Simulation summary

1. InGaZnO₄ (amorphous, low density, 4.75 g/cm³), In atom (neighbours O at 2.03, 2.07, 2.11, 2.23 and 2.40 Å; nearest metal Ga at 3.02 Å), defect-free, quenched sample 1: LAK ΔSCF on r2SCAN geometries (remark: not checked against measurements; a learned potential made the glass) In 3d core-level binding energy shift relative to the In average in the defect-free film 0.00 eV
2. amorphous In-Ga-Zn oxide (In:Ga:Zn = 3:1:2), In atom (neighbours O at 2.04, 2.05, 2.14 and 2.18 Å; nearest metal Ga at 3.06 Å; 3.31 Å from the defect) at an O vacancy (charge +2; the missing O was bonded to 2 In and 1 Ga; nearest metals Ga at 2.4 Å, In at 2.6 Å, Ga at 3.2 Å, In at 3.3 Å and Zn at 3.4 Å): HSE06 ΔSCF on r2SCAN geometries (remark: not checked against measurements; a learned potential made the glass; without the cell's charged background, about 0.2 eV higher per unit of positive charge) In 3d core-level binding energy shift relative to the In average in the defect-free film 0.58 eV
3. bixbyite In₂O₃, In-site Na, charge 0, on the In site with 6 O at 2.13 to 2.23 Å, atom: In with 5 O at 2.08 to 2.21 Å, 3.4 Å from the defect: r2SCAN ΔSCF (remark: such values missed their lab check, which had only other elements) indium 3d core-electron binding energy minus its value at the same site in the defect-free lattice 0.14 eV, In 3d BE shift referenced to the mean over In sites in the pristine host 0.16 eV, initial-state In 3d binding-energy shift with respect to the corresponding site in the pristine crystal 0.18 eV, screening contribution to the In 3d binding-energy shift with respect to the corresponding site in the pristine crystal -0.04 eV